Computed values

Formula  Symmetry  Method  Computed band gap [eV]
Ba1 Ga2 Te4  Cccm, orthorhombic  hybrid DFT (HSE06)  1.35
Ge3 Pb5  P-43m, cubic  hybrid DFT (HSE06)  0.00